Calculated properties

| Compound | Case | Functional | Remark | Bader charge of K [e] | Bader volume of K [Å³] | Magnetic moment of K [μB] | Distance from K to its nearest atom [Å] |
|---|---|---|---|---|---|---|---|
| substitutional potassium on an ruthenium site in a-Ru₇₀Ta₃₀ | mean over sites | DFT-r2SCAN | a learned potential made the glass | 0.49 | 12.7 | 0 | 2.62 |